First-principles data

* Cs₂Se₃ (010) (Cmc2₁) covered by MgS (100) (Fm-3m): r²SCAN+rVV10 with HSE06 band edges band offset VBM(film) − VBM(substrate) -0.587 eV, band offset CBM(film) − CBM(substrate) 1.61 eV
* Cu₂CdSiS₄ (010) (Pmn2₁)/LiI (111) (Fm-3m) stack: r²SCAN+rVV10 work of interfacial separation 0.360 J/m^2, shortest nearest-neighbor distance across the interface 2.48 Å, interfacial dipole energy 0.600 eV
* Fe₃Pd₄ [I4/mmm]: DFT-r2SCAN formation energy from the elements -0.13 eV atom⁻¹
* film of Ag (001) on Si-ended Ti₃SiC₂ (0001): r²SCAN+rVV10 work of separation (WoS) 2.21 J/m^2, work of adhesion Wad (at most 2γ_metal) 2.21 J/m^2, θc 44.9 °, equilibrium interfacial distance d0 1.99 Å
* Cmcm ZrSi2(001) on Pnnm InS(010), fit 3: r²SCAN+rVV10 with HSE06 band edges (remark: this method failed a lab check: a barrier's change between two metals on one substrate) electron barrier height 0.804 eV, hole barrier height 1.08 eV
* ZrSe₂ (0001) (P-3m1)/CuGaSe₂ (101) (I-42d) stack: r²SCAN+rVV10 work of interfacial separation 0.228 J/m^2, shortest nearest-neighbor distance across the interface 2.43 Å, interfacial dipole energy 0.169 eV
* Ni₃S₂ (10-11) (R32)/AgLaOS (102) (P4/nmm) stack: r²SCAN+rVV10 shortest nearest-neighbor distance across the interface 1.95 Å, interfacial dipole energy 0.649 eV
* Pm-3m BaSnO3(100) on Fd-3m Ge(110), fit 4: r²SCAN+rVV10 with HSE06 band edges band offset VBM(film) − VBM(substrate) -3.01 eV, band offset CBM(film) − CBM(substrate) -1.10 eV